Calculated properties

Cl_N in an amorphous-HfO2 stack between TiN(001) electrodes carrying 5.2×10¹⁴ additional O per cm², in the electrode's outer plane at interface 1, at a site bonded to 1 Hf + 5 Ti, 8.6×10¹³ per cm²; HSE (remark: one site in one model; includes another atom's leaving its site; another form of the defect shifts it differently; only its sign was checked against measurements); ΔSBH for electrons (positive = increase in effective work function) -0.36 eV
H on O's site in a stack of orthorhombic Hf0.5Zr0.5O2 between TiN(111) electrodes, 0.9 Å from the electrode's outer plane at interface 1, at a site bonded to 3 Ti + 1 Zr, 6.3×10¹³ per cm²; HSE (remark: one site in one model; the oxide holds a little charge at the Fermi level; includes a false magnetism of the electrode; only its sign was checked against measurements); ΔSBH for electrons (positive = increase in effective work function) 0.03 eV
oxygen vacancy in TiN(001)/a-SiO2/TiN(001) stack with 1.7 extra O atoms per nm², 3.9 Å from the electrode's outer plane at interface 1, in the amorphous SiO2, at a site bonded to 2 Si, 8.6×10¹³ per cm²; LAK (remark: one site in one model; only its sign was checked against measurements); ΔSBH for electrons (positive = increase in effective work function) -0.04 eV
interstitial C in a stack of monoclinic HfO2(001) sandwiched between Ti3AlC(001) electrodes, in the electrode's outer plane at interface 1, 7.5×10¹³ per cm²; HSE (remark: one site in one model; run without spin; only its sign was checked against measurements); ΔSBH for electrons (positive = increase in effective work function) 0.02 eV
H interstitial in a stack of monoclinic ZrO2(010) between two TiN(001) electrodes with 5.5 more O per nm², 2.0 Å from the electrode's outer plane at interface 1, 9.2×10¹³ per cm²; r²SCAN (remark: one site in one model; only its sign was checked against measurements); ΔSBH for electrons (positive = increase in effective work function) -0.10 eV
interstitial F in an W(110)-electroded amorphous HfO2 stack with an areal O excess of 6.2 nm⁻², 2.2 Å from the electrode's outer plane at interface 1, 8.8×10¹³ per cm²; LAK (remark: one site in one model; only its sign was checked against measurements); ΔSBH for electrons (positive = increase in effective work function) 0.01 eV
interstitial nitrogen in a stack of amorphous Al2O3 sandwiched between Mo(110) electrodes, 1.3 Å from the electrode's outer plane at interface 1, 8.9×10¹³ per cm²; HSE (remark: one site in one model; only its sign was checked against measurements); ΔSBH for electrons (positive = increase in effective work function) -0.08 eV
an O vacancy in a stack of amorphous HfO2 between TaN(001) electrodes, 3.7 Å from the electrode's outer plane at interface 2, in the amorphous HfO2, at a site bonded to 3 Hf, 8.0×10¹³ per cm²; LAK (remark: one site in one model; only its sign was checked against measurements); ΔSBH for electrons (positive = increase in effective work function) -0.02 eV